DFT results

Compound  Symmetry  Case  Theory  Calculated E_g [eV]  lab value
zinc-blende GaN  F-43m  -  HSE06  3.01  band gap 3.23 eV (cubic, 300 K)
gamma′-NbCo3  -  -  MS1  0.00  -
Cd1 Mg3 Ti8  #12  -  HSE06  0.00  -
Al2 Ca1 Ge2 O8  #147  -  GW (G₀W₀@r2SCAN)  6.86  -
KRbLaYTe4  P2/m  -  HSE12s  2.08  -
Ag1 As1 Li2 S4  #121  -  HSE06  2.60  -
Cd3 Ga1 In2 P3 Se3  #8  pressure: 1 GPa  PBEsol  0.60  -
Ga1 In1 Se3  #194  -  HISS  0.00  -
sodium diselenide  #2  constrained to the NaS lattice  HSE06  1.83  -
As1 Ca4 Cl1 Se2  #139  -  HSE06  2.30  -
Au1 S2 Sb1  #2  -  r2SCAN  1.29  -
Ba1 S1 Se3 Sr5 Te2  #8  -  HSE06  2.61  -
B1 Lu1 S3  #12  -  HSE06  2.31  -
B1 La1 Ni1 Rh2  #123  -  r2SCAN+rVV10  0.00  -
ditantalum silicide  #140  ε_biax = +2.4% in the (110) plane  WC  0.00  unstrained Ta2Si (I4/mcm): band gap 0 eV (metallic, no gap)
zinc blende ZnSe  -  ε_biax = +1% in the (110) plane  revPBE0  3.05  unstrained ZnSe (zincblende, F-43m): band gap 2.67 eV